crystal	space group	system	method	remark	result
non-crystalline InGaZnO4	-	O atom (neighbours Ga at 1.87 Å (which has 4 O), Zn at 2.09 Å (3 O), In at 2.09 Å (6 O); 3.26 Å from the defect) at an O vacancy (charge 0; the missing O was bonded to 2 Ga and 1 Zn; nearest metals Ga at 2.3 Å, Zn at 2.7 Å, Ga at 3.1 Å, Ga at 3.2 Å and Zn at 3.5 Å)	HSE06 on r2SCAN geometries	such values missed their lab check; a learned potential made the glass; includes a lasting rearrangement of the glass	quadrupole coupling C_Q of ¹⁷O 3.85 MHz; field-gradient asymmetry η 0.61
inward C diffusion at Al-terminated θ-CuAl2(001)	-	1.4 C atoms/nm², from the lowest-energy site within 2.15 Å below the surface to the lowest-energy site at a depth of 2.15–4.3 Å	BEEF-vdW on rescaled rev-vdW-DF2 geometries	not checked against measurements	overall barrier (without zero-point energy) 0.45 eV
rock-salt TiN	Fm-3m	Rh on Ti's site	RPBE	not checked against measurements	relaxation volume 2.1 Å³; slope of the formation energy with tensile biaxial strain in the (001) plane -54 meV/%; slope of the formation energy with tensile strain under uniaxial stress along [100] -22 meV/%
first intermediate in the aqueous cleavage of the Si-Si bond of SiH2(OH)-Si(SiH3)3 (a cluster model of silicon) by HF	-	3 further explicit waters, etchant at 1 mol/L, associative path; at this point: adduct	B3LYP-D4/C-PCM	-	Si-Si distance (bond to the leaving group) 2.366 Å; Si-F distance (new bond) 1.813 Å; angle between the new bond and the bond to the leaving group 90 degrees
the reaction MoCl5(g) + 5/6 (CH3)2NNH2(g) → Mo(s) + 5/3 HCN(g) + 5 HCl(g)	-	-	r2SCAN+rVV10//rev-vdW-DF2	this method missed its lab check, putting depositions too far uphill	electronic reaction energy 3.62 eV; reaction free energy with each gas at 1 bar (200 °C) -0.21 eV; reaction free energy with each gas at 1 bar (300 °C) -0.88 eV; reaction free energy with each gas at 1 bar (400 °C) -1.55 eV
freestanding HfO2 membrane with (112) faces and 8 cation layers, derived from the tetragonal P42/nmc polymorph	-	bare slab, Miller indices for a 3.6 × 3.6 × 5.2 Å cell	r2SCAN+rVV10	not checked against measurements; it may have no barrier to the lower form; only metastable	spacing between cation layers 1 and 2 (counted from the face with the higher vacuum level) 1.370 Å; spacing between cation layers 2 and 3 (counted from the face with the higher vacuum level) 2.070 Å; spacing between cation layers 3 and 4 (counted from the face with the higher vacuum level) 1.675 Å; spacing between cation layers 4 and 5 (counted from the face with the higher vacuum level) 1.882 Å; spacing between cation layers 5 and 6 (counted from the face with the higher vacuum level) 1.673 Å; spacing between cation layers 6 and 7 (counted from the face with the higher vacuum level) 2.076 Å
SiO2 on the basal planes of 4H-SiC	-	O atom (bonded to 2 Si at 1.67 to 1.68 Å with an angle of 120°; 5.9 Å from the defect's centre; 1.0 Å into the amorphous SiO2 from the interface at the Si face (0001) of 4H-SiC) at interstitial H (charge -1; 4.7 Å into the amorphous SiO2 from the interface at the C face (000-1) of 4H-SiC) in a stack	HSE06 ΔSCF	atoms' shifts narrowly missed their lab check; one small model of the interface	core-level O 1s binding-energy shift (relative to the same atom without the defect) -0.51 eV
wurtzite AlN with Li on 2.08% of the cation sites and Hf on 4.17% of the cation sites	-	stress-free, one quasi-random Al45Hf2LiN48 cell, single domain	DFT-r2SCAN	not checked against measurements	piezoelectric constant e33 1.66 C/m²; piezoelectric constant e31 -0.61 C/m²; piezoelectric constant e15 -0.29 C/m²; piezoelectric constant e31,f of a clamped film -1.15 C/m²
amorphous Al2O3 layer on the SnO(001) substrate	-	mean line of the regular Al atoms inside the amorphous Al2O3 in a stack	HSE06 ΔSCF on HSE06+D3(BJ) geometries	one small model of the interface	core-level Al 2p binding energy (from the valence band maximum of SnO, calibrated to one measured line) 75.21 eV
CH3CH(CH3)O adsorbed on Ir(111)	-	-	rev-vdW-DF2	this method missed its lab check	formation energy (against CH4(g), H2O(g) and H2(g)) 1.82 eV
loss of one H atom from adsorbed CH3CH(CH2)CH3 to the surface, forming CH3C(CH2)CH3* and H*, on Al-terminated RuAl(100)	-	-	r2SCAN+rVV10//rev-vdW-DF2	not checked against measurements	reaction energy (each species adsorbed separately) 0.73 eV
α-cristobalite SiO2(101) with 4.9 single silanols per nm²	-	N atom (in C10H29N4Ta; bonded to C and Ta) of reacted Ta(NtBu)(NMe2)3 (turned into C10H29N4Ta (with H2 from the slab, on O)), coverage 0.61 per nm²	r2SCAN ΔSCF on r2SCAN+rVV10 geometries	its lab check passed, but had no case like this; other products may be lower	core-level N 1s binding energy (from the vacuum level of the adsorbate-free surface, calibrated to one measured line) 402.83 eV
the gas-phase dissociative ionization e⁻ + GaBr3(thf) → GaBr3 + THF⁺ + 2 e⁻	-	thf: tetrahydrofuran	B2GP-PLYP-D3(BJ)//ωB97X-D3(BJ)	not checked against measurements	thermochemical threshold energy at 0 K 10.55 eV
rutile (100) TiO2/SnO2 SL	-	period of 3 + 1 cation planes, relaxed to zero stress, P2, referred to the parent rutile axes	DFT-PBEsol	not checked against measurements; functionals disagree on whether it's polar; the cell is polar, so this may be a frozen ferroelectric's response; undoped rutile TiO2 comes out much too soft	ionic polarization from formal charges 15.7 μC/cm²
manganese at the Σ9 (114)[1-10] symmetric tilt grain boundary in fcc copper	-	lowest-energy site, one solute atom per 1.08 nm²	DFT-r2SCAN	-	shortest Mn-Cu distance from the solute 2.57 Å; Bader charge of the Mn solute 0.75 e; Hirshfeld magnetic moment of the Mn solute 4.05 μB; Voronoi volume of the Mn solute 13.1 Å³
rutile-phase TiO2 containing 2 Ga in place of Ti and 1 vacant O site per 8 formula units	-	lowest in energy of the arrangements tried, relaxed to σij = 0, P1 space group, indexed on the ideal rutile cell with a ≤ b	r2SCAN+rVV10	not checked against measurements	lattice constant a 4.581 Å; lattice constant b 4.581 Å; lattice constant c 2.974 Å; volume per formula unit 31.19 Å³; largest deviation of a cell angle from 90° 1.8 degrees